DFT results

We ran r²SCAN on the Mg-In-Ga compound MgIn6Ga2 in Immm, #71 and found that its ωp is 7.27 eV, its square root of the mean-square Fermi velocity is 11.1 ×10⁵ m/s, its bulk resistivity × electron mean free path is 11.1 ×10⁻¹⁶ Ω m², its lowest free-carrier plasma energy is 6.54 eV, its maximum plasma frequency is 8.01 eV and its product of bulk resistivity and mean free path (ρ0λ) along the optimal axis is 9.68 ×10⁻¹⁶ Ω m². We ran r²SCAN on NaS3 in P21/c and found that its volume is 24.4 Å^3/atom. When La8CoPd2 in C2/m is calculated with r²SCAN, the NN La–Co separation is 2.65 Å and the NN La–Pd separation is 3.01 Å. We ran r²SCAN on the Pd-Pt-Bi compound Pd5PtBi2 in Pbam, #55 and found that its volume is 17.3 Å^3/atom. When 193Ir Mössbauer spectroscopy of Ba-Sr-Ir-Pd compound Ba2Sr6IrPd in Fm-3m, #225 is calculated with r²SCAN, the QS(Ir) is 0.00 mm/s. We ran r²SCAN on ZrTi5Sn3 in P63/mcm and found that its zirconium 4d density of states at the Fermi energy per eV per zirconium atom is 0.085, its titanium 3d density of states at the Fermi energy per eV per titanium atom is 0.14, its tin 5s density of states at the Fermi energy per eV per tin atom is 0.002 and its tin 5p density of states at the Fermi energy per eV per tin atom is 0.014. When Y8CAs3Se3 in R-3m is calculated with r2SCAN+rVV10, the interband part of Im ε(ω) at a photon energy of 3 eV is 6.7 and the interband part of Im ε(ω) at a photon energy of 5 eV is 7.0. When the samarium erbium chromium oxide SmErCr2O8 in F222, #22 is calculated with r2SCAN+U, the 300 K effective density of valence-band states NV is 3.5e+20 cm^-3, the VB1–VB2 splitting in the spin channel of the VBM is 0.01 eV and the energy offset to the valence-band maximum of the other spin channel is 2.12 eV. When the Ti-Ni-Ir compound Ti2NiIr in Fmmm, #69 is calculated with r²SCAN, the avg. Bader vol. (Ti) is 9.6 Å³, the avg. Bader vol. (Ni) is 15.8 Å³ and the avg. Bader vol. (Ir) is 22.3 Å³. We ran r2SCAN+rVV10 on the barium tin iodide Ba5SnI4 in I4/m, #87 and found that its volume is 43.2 Å^3/atom. When the Ba-Ca-Mg-Sn compound BaCa2Mg2Sn2 in R-3m, #166 is calculated with r²SCAN, the 11 component of the elastic stiffness tensor in Voigt notation is 71.1 GPa, the 12 component of the elastic stiffness tensor in Voigt notation is 14.9 GPa, the 13 component of the elastic stiffness tensor in Voigt notation is 17.6 GPa, the 33 component of the elastic stiffness tensor in Voigt notation is 55.5 GPa, the 44 component of the elastic stiffness tensor in Voigt notation is 24.5 GPa and the 14 component of the elastic stiffness tensor in Voigt notation is 6.0 GPa. When hexagonal BaBr2 in P-62m is calculated with r2SCAN+rVV10 shifted to the HSE06 gap, the long-wavelength index of refraction is 1.88, the clamped-ion dielectric permittivity ε(∞) is 3.54, the RI at 589 nm is 1.92, the zero-frequency electronic birefringence Δn(0) is 0.020, the birefringence (λ = 589 nm) is 0.022 and the Abbe value is 34. As measured, BaBr2 (orthorhombic, Pnma) has a refractive index of 1.75 (at 589 nm).